DFT results

Pd4B (space group C2/c) / r²SCAN / small-sphere absorption in water over the 400–700 nm range 22 μm²/μm³ / small-sphere absorption in water over the 700–1350 nm range 5.0 μm²/μm³
K2MoBr4Cl2 (space group C2/m) / r2SCAN+U+rVV10 / absolute value of eQV_zz/h at the molybdenum nucleus 6.94 MHz / highest nuclear quadrupole resonance frequency of molybdenum 1.98 MHz / electric field gradient (EFG) Vzz at bromine nuclei 24.9 ×10²¹ V/m² / (Vxx − Vyy)/Vzz at the Br site 0.09 / absolute value of eQV_zz/h at the bromine nucleus 186 MHz / highest nuclear quadrupole resonance frequency of bromine 93.2 MHz
Y8C3OS4 (space group R-3m) / r²SCAN / mean atoms-in-molecules (AIM) basin volume for Y 14.4 Å^3 / mean atoms-in-molecules (AIM) basin volume for C 20.5 Å^3 / mean atoms-in-molecules (AIM) basin volume for O 16.0 Å^3 / mean atoms-in-molecules (AIM) basin volume for S 26.0 Å^3
Au2GaBi (space group R-3m) / r²SCAN / imaginary part of the interband dielectric function at 3 eV 12 / imaginary part of the interband dielectric function at 5 eV 4.0
K2CuPt2O6 (space group C2/m) / r²SCAN / SOC-corrected cohesive energy 4.05 eV atom⁻¹
Ba3Pd4As4 (space group C2/m) / r²SCAN / small-sphere absorption in water over the 400–700 nm range 20 μm²/μm³ / small-sphere absorption in water over the 700–1350 nm range 9.3 μm²/μm³
KTl2UBr8 (space group P2/m) / HSE06 / computed energy band gap 1.51 eV
Sc2Pt3Si5 (space group Ibam) / r²SCAN / average interband ε₂ between 800 and 2500 nm 29
Ag2RuO4 (space group Pnma) / r²SCAN / mean net atomic charge of Ag from Bader analysis 0.76 e / mean net atomic charge of Ru from Bader analysis 2.12 e / mean net atomic charge of O from Bader analysis -0.91 e
InIBr2 (space group P-1) / r2SCAN+rVV10 / E_above_hull 5 meV per atom / cohesive energy 2.64 eV atom⁻¹ / ρ 4.88 g/cm3 / formation energy E_f calculated with spin–orbit coupling (SOC) -0.865 eV atom⁻¹
Ni7Pt5 (space group P2) / r²SCAN / C44 62.1 GPa / C55 87.3 GPa / C66 89.6 GPa / C15 16.8 GPa / C25 -33.3 GPa / C35 -0.6 GPa
CoNi4Rh2Ir (space group P2/m) / r²SCAN / net spin moment 0.89 Bohr magnetons per atom
Pt2Cu2Au3 (space group P-1) / r²SCAN / density of states at the Fermi level with spin-orbit coupling 0.34 per eV per atom
Cs6CdBr8 (space group Fm-3m) / r2SCAN+rVV10 / mean atoms-in-molecules (AIM) basin volume for Cs 39.9 Å^3 / mean atoms-in-molecules (AIM) basin volume for Cd 17.7 Å^3 / mean atoms-in-molecules (AIM) basin volume for Br 44.2 Å^3
Li2PuCl6 (space group P42/mnm) / r²SCAN / me* (∥ ab) 6.6 m0
Z phase (CrNbN) / r²SCAN / slope of ln(magnetic moment) vs. ln(volume) 5.73 / modulus of hydrostatic compression 224 GPa
NaScVBr6 (space group P-31c) / r2SCAN+U+rVV10 shifted to the HSE06 gap / static index of refraction (electronic only) 1.91 / ε_inf 3.63 / index of refraction n for 589 nm light 1.96 / static electronic birefringence 0.037 / birefringence Δn at 589 nm 0.047 / Abbe number 20
CoSb2F8 (space group C2/m) / r2SCAN+U+rVV10 / mean net atomic charge of Co from Bader analysis 1.57 e / mean net atomic charge of Sb from Bader analysis 2.23 e / mean net atomic charge of F from Bader analysis -0.75 e
Ba4Zn3In (space group I4/mmm) / r²SCAN / small-sphere absorption in water over the 400–700 nm range 36 μm²/μm³ / small-sphere absorption in water over the 700–1350 nm range 7.5 μm²/μm³
SrCdPF (space group P4/nmm) / r²SCAN / electric field gradient (EFG) Vzz at strontium nuclei 3.48 ×10²¹ V/m² / (Vxx − Vyy)/Vzz at the Sr site 0.00 / absolute value of eQV_zz/h at the strontium nucleus 25.6 MHz / highest nuclear quadrupole resonance frequency of strontium 4.27 MHz / electric field gradient (EFG) Vzz at cadmium nuclei -2.00 ×10²¹ V/m² / (Vxx − Vyy)/Vzz at the Cd site 0.00
CuC8H16S4Br (space group I4) / r2SCAN+rVV10 / electric field gradient (EFG) Vzz at copper nuclei 0.61 ×10²¹ V/m² / (Vxx − Vyy)/Vzz at the Cu site 0.00 / absolute value of eQV_zz/h at the copper nucleus 3.22 MHz / highest nuclear quadrupole resonance frequency of copper 1.61 MHz / electric field gradient (EFG) Vzz at sulfur nuclei -22.5 ×10²¹ V/m² / (Vxx − Vyy)/Vzz at the S site 0.69
BiIr2O6 (space group P-31m) / r²SCAN / O 2p PDOS per atom integrated over occupied states 4.9 / occupied O 2p band centre relative to the VBM -4.63 eV
CuVF6 (space group P-1) / r²SCAN / hole band mass in a direction inclined at 3° to [001] 3.3 m0 / mh* (15° from a) 12 m0 / effective mass of holes at 15° to the ac-plane normal 15 m0
LaNiPtAl (space group R3m) / r²SCAN / DOS(EF) 0.60 per eV per atom